First-principles data

| Crystal | System | Theory | Remark | Result |
|---|---|---|---|---|
| Pt(CH₂CHCH₂)₂ on the Si-terminated PtSi(011) surface (axes b < a < c) with a precoverage of 5.7 Cl per nm² | periodic surface cell of 1.58 square nanometres | optB88-vdW//rev-vdW-DF2 | the same calculation in rev-vdW-DF2 missed its lab check on clean surfaces | energy of adsorption (negative = exothermic) -0.76 eV; shift in adsorption energy vs. the clean surface (positive if weaker) 3.18 eV |
| SiH2(NHtBu)2 adsorbed on Ge(100)-(2×1), with one OH and one H on each dimer, and every OH on the same side of the row | coverage 0.39 per nm², intact | RPBE-D3//r²SCAN+rVV10 | not checked against measurements; at best metastable, as a reacted form is lower in r2SCAN+rVV10 | adsorption energy, defined as E(adsorbate/surface) − E(surface) − E(free adsorbate) -0.90 eV |
| chd adsorbed on Ir(111) precovered with 6.8 Cl per nm² | 1.03 nm² cell, chd: 1,3-cyclohexadiene | r²SCAN+rVV10//rev-vdW-DF2 | the same calculation in rev-vdW-DF2 missed its lab check on clean surfaces | energy of adsorption (negative = exothermic) -1.63 eV; shift in adsorption energy vs. the clean surface (positive if weaker) 1.33 eV |
| W(CH₃)₆ on Si-terminated tetragonal WSi₂(112) with 18.5 preadsorbed W atoms per nm² | periodic surface cell of 1.24 square nanometres | optB88-vdW//rev-vdW-DF2 | the same calculation in rev-vdW-DF2 missed its lab check on clean surfaces; an adsorbed state may be short-lived; it may split as it lands; the layer is metastable | energy of adsorption (negative = exothermic) -4.08 eV |